| crystal | case | theory | remark | electron-impact ionization rate coefficient (Maxwellian electrons, kT = 2 eV) [m³/s] | electron-impact ionization rate coefficient (Maxwellian electrons, kT = 3 eV) [m³/s] | electron-impact ionization rate coefficient (Maxwellian electrons, kT = 5 eV) [m³/s] | electron-impact ionization rate coefficient (Maxwellian electrons, kT = 10 eV) [m³/s] |
|---|---|---|---|---|---|---|---|
| gaseous SiMe3 | name: trimethylsilyl radical | binary-encounter-Bethe (BEB) theory on G0W0 levels//ωB97X-D3(BJ) | not checked against measurements | 6e-16 | 3.8e-15 | 2.1e-14 | 1e-13 |
| gaseous Sn(OMe)3 | name: trimethoxotin | binary-encounter-Bethe (BEB) theory on G0W0 levels//ωB97X-D3(BJ) | not checked against measurements | 4.4e-16 | 3.6e-15 | 2.4e-14 | 1.2e-13 |